Simulation summary

Calculations on trigonal O₉Ti₄V₂ in P3̄c1, no. 165 with DFT-HSE06 yield a formation energy of -3.0 eV per atom.